DFT results

Cu3 P1 Te4 in I-42m, (213) surface / r2SCAN+rVV10 / γ_surf: 0.5 J/m^2
Ti5Si4 in P41212, (201) surface / r²SCAN / γ_surf: 2.2 J/m^2